DFT results

HSE06-D3(BJ)//r²SCAN+rVV10 predicts that the reaction Ge2H6(g) → Ge2H5* + H* (dissociative adsorption; Ge2H5 goes to the Ge adatom and H to the Ge rest atom) at an adatom and the nearest rest atom (bare Ge and bare Ge) on clean Ge(111)-2×2 with adatoms (1.66 nm² cell) (remark: not checked against measurements) has an adsorption energy before reaction (negative if bound) of -0.56 eV and a reaction energy (from the separated reactants to the product) of -1.40 eV.

r²SCAN+rVV10 predicts that the reaction O-H* + Sn(NMe2)4 → O-Sn(NMe2)3* + HNMe2 (first ligand exchange) on Si(100)-(2×1), with one OH and one H on each dimer, and every OH on the same side of the row (1.18 nm² cell) (remark: not checked against measurements) has an adsorption energy before reaction (negative if bound) of -1.25 eV, a reaction energy (from the separated reactants to the separated products) of -1.31 eV, a reaction energy (from the separated reactants to the adsorbed products, before desorption) of -1.90 eV and a desorption energy of the gaseous product of 0.59 eV.

rev-vdW-DF2//r²SCAN+rVV10 gives the reaction O-H* + Ta(NtBu)(NMe2)3 → O-Ta(NtBu)(NMe2)2* + HNMe2 (first ligand exchange) on hydroxylated α-Al2O3(0001), with 15.3 bridging OH per nm² (1.37 nm² cell) (remark: not checked against measurements) an adsorption energy before reaction (negative if bound) of -0.93 eV, a reaction energy (from the separated reactants to the separated products, at the best site found) of -1.73 eV and a reaction energy (from the separated reactants to the adsorbed products, before desorption) of -0.28 eV.

RPBE//r²SCAN+rVV10 predicts that the reaction O-H* + TiCp(OMe)3 → O-Ti(C5H5)(OMe)2* + MeOH (first ligand exchange) on α-cristobalite SiO2(101) slab with 4.9 single Si–OH groups per square nanometer of surface (in-plane supercell area of 1.63 nm²) (remark: not checked against measurements) has an adsorption energy before reaction (negative if bound) of -0.08 eV, a reaction energy (from the separated reactants to the separated products) of -0.10 eV, a reaction energy (from the separated reactants to the separated products, at the best site found) of -0.33 eV, a reaction energy (from the separated reactants to the adsorbed products, before desorption) of -0.10 eV and a desorption energy of the gaseous product of -0.01 eV.

HSE06-D3(BJ)//r²SCAN+rVV10 gives the reaction N-GaMe2* + NH2 → N-GaMe(NH2)* + Me (ligand's substitution by a radical; following N-H* + GaMe3 → N-GaMe2* + CH4; the grafted Ga is bonded to one N and one NH2 of the surface) on NH2- and H-covered GaN(10-10), each outermost Ga bearing one NH2 and each outermost N one H (A = 0.99 nm² per surface cell) (remark: not checked against measurements) an adsorption energy before reaction (negative if bound) of -0.20 eV, a reaction energy (from the separated reactants to the separated products) of -0.82 eV, a reaction energy (from the separated reactants to the adsorbed products, before desorption) of -1.06 eV and a desorption energy of the gaseous product of 0.24 eV.

HSE06-D3(BJ)//r²SCAN+rVV10 predicts that the ligand transfer F* + Hacac → acac* + HF, which hands acac to a top Zn atom (originally bonded to 5 F) on ZnF2(110) (1.65 nm² cell) (remark: not checked against measurements) has an adsorption energy before reaction (negative if bound) of -1.57 eV, a reaction energy (from the separated reactants to the adsorbed products, before desorption) of -0.64 eV and a reaction energy (from the separated reactants to the separated products, in the surface's lowest form found) of -0.43 eV.

HSE06-D3(BJ)//r²SCAN+rVV10 gives the ligand transfer F* + BI3 → I* + BFI2, which hands I to a top Zn atom (originally bonded to 4 F and 1 O) on fluorinated ZnO(10-10) in the wurtzite structure, 11.9×10¹⁴ F/cm² (surface area of 1.34 nm² per cell) (remark: not checked against measurements; the surface is metastable, as it has a lower form) an adsorption energy before reaction (negative if bound) of -1.60 eV, a reaction energy (from the separated reactants to the adsorbed products, before desorption) of -1.63 eV and a reaction energy (from the separated reactants to the separated products, in the surface's lowest form found) of -1.77 eV.

rev-vdW-DF2//r²SCAN+rVV10 predicts that the reaction CH3Cl(g) → CH3* + Cl* (dissociative adsorption) at the two atoms of one dimer (bare Si and bare Si) on otherwise H-covered 3C-SiC(001)-2×1 (A = 1.52 nm² per surface cell) (remark: not checked against measurements) has an adsorption energy before reaction (negative if bound) of -0.65 eV and a reaction energy (from the separated reactants to the product) of -4.20 eV.

HSE06-D3(BJ)//r²SCAN+rVV10 gives the reaction ZrCp(NMe2)3 → Zr(C5H5)(NMe2)2* + NMe2* (dissociative adsorption) on bare β-Si3N4(0001) (in-plane supercell area of 1.50 nm²) (remark: not checked against measurements) an adsorption energy before reaction (negative if bound) of -6.96 eV and a reaction energy (from the separated reactants to the product) of -6.14 eV.

RPBE//r²SCAN+rVV10 gives the ligand transfer F* + CCl4 → Cl* + CFCl3, which hands Cl to a top La atom (originally bonded to 9 F) on LaF3(0001) (1.33 nm² cell) (remark: not checked against measurements) an adsorption energy before reaction (negative if bound) of 0.29 eV.

HSE06-D3(BJ)//r²SCAN+rVV10 predicts that the reaction NH3(g) → NH2* + H* (dissociative adsorption; NH2 goes to the In atom and H to the N atom) at two bonded surface atoms (bare In and bare N) on bare InN(11-20) (A = 1.40 nm² per surface cell) (remark: not checked against measurements) has an adsorption energy before reaction (negative if bound) of -1.55 eV and a reaction energy (from the separated reactants to the product) of -1.41 eV.

r²SCAN+rVV10 gives the etch step (*Ge)(*Si)(*SiF)GeF + HF(g) → (*Ge)(*SiF)GeF2 + *SiH (HF breaking the Ge-Si back bond) on Si0.5Ge0.5(100)-2×1 with one F saturating the dangling bond of each dimer atom (bond cleavage at the Ge initially bound to F (1.75 Å), Si (2.40 Å), Si (2.47 Å) and Ge (2.44 Å), the broken bond being 2.40 Å long, 1.22 nm² cell) (remark: not checked against measurements; one random arrangement of the alloy) an adsorption energy before reaction (negative if bound) of -0.60 eV and a reaction energy (from the separated reactants to the product) of -0.05 eV.

RPBE//r²SCAN+rVV10 predicts that the reaction WCl5 → WCl4* + Cl* (dissociative adsorption) on clean niobium (110) surface (A = 1.23 nm² per surface cell) (remark: not checked against measurements) has an adsorption energy before reaction (negative if bound) of -4.90 eV.